Calculated properties

We ran r2SCAN on Co₃Ru (No. 194) and found that its colour CIELAB (L*) is 84, its colour CIELAB (a*) is 1, its colour CIELAB (b*) is -4 and its colour CIELAB (C*) is 4.